Calculated properties

| formula | symmetry | theory | remark | result |
|---|---|---|---|---|
| CaCoCrVSe6 | P1 | r²SCAN | the magnetic order is undecided | total magnetic moment per atom 0.50 μB/atom |
| Cs₂Cd₃S₆ | No. 15 | r²SCAN+rVV10 | - | formation energy from the elements -0.80 eV atom⁻¹ |
| AgZn₃ScSe₅ | No. 156 | r²SCAN+rVV10 | - | D_calc 5.55 g/cc; formation energy with respect to competing phases 46 meV/atom; cohesive energy (E_coh) 3.56 eV atom⁻¹ |
| BiGeSe₄ | No. 18 | r²SCAN+rVV10 | - | D_calc 5.79 g/cc; formation energy with respect to competing phases 29 meV/atom; cohesive energy (E_coh) 3.21 eV atom⁻¹ |
| Fe₉O₁₄ | No. 2 | r²SCAN+U | - | modulus of elasticity in shear 86 GPa; Young's modulus 224 GPa |
| caesium hexafluoronickelate(IV) | No. 225 | r²SCAN+U | - | D_calc 4.14 g/cc; formation energy with respect to competing phases -108 meV/atom |
| Fe7Ge | Im-3m | r²SCAN+rVV10 | - | D_calc 8.15 g/cc; formation energy with respect to competing phases 0 meV/atom; cohesive energy (E_coh) 4.88 eV atom⁻¹; N(EF) 0.44 per eV per atom |
| La₂AlSe₅ | No. 123 | r²SCAN+rVV10 | - | total magnetic moment per atom 0.00 μB/atom |
| ZrTi₂Ni₃As | No. 59 | r²SCAN | - | mean atomic volume 14.1 Å³ per atom |
| Cu3CoFe8O16 | Pmna | r²SCAN | - | total magnetic moment per atom 0.14 μB/atom |
| BaVO₃ | No. 194 | r²SCAN | - | formation energy from the elements -2.99 eV atom⁻¹ |
| Ti₂Mo₃Al₅ | No. 12 | r²SCAN | - | mean atomic volume 15.3 Å³ per atom |